Computed values

[SevenNet-0 (machine-learned potential)] GdGa3O6 (C2/m) (remark: doubtful: the cell and its end members may not have kept one structure): mixing enthalpy with respect to C2/m Ga2O3 and C2/m Gd2O3 = 43.50 meV per atom